Computed values

S on N's site next to Zr on Al's site in wurtzite AlN in P63mc (charge -1, spin 1/2, about C1 symmetry) was studied in PBEsol on HSE06 geometries (remark: the ground state is unsure), where its sum of Al atomic spin populations equals 0.28 electrons, its sum of N atomic spin populations equals 0.23 electrons, its sum of S atomic spin populations equals 0.07 electrons and its sum of Zr atomic spin populations equals 0.43 electrons.
A Se dopant on an O site (Se_O) in α-aluminum(III) oxide in R-3c (charge +1, spin 1/2, about C2 symmetry) was studied in PBEsol on HSE06 geometries (remark: this charge is never the stable one), where its sum of Al atomic spin populations equals 0.06 electrons, its sum of O atomic spin populations equals 0.41 electrons and its sum of Se atomic spin populations equals 0.53 electrons.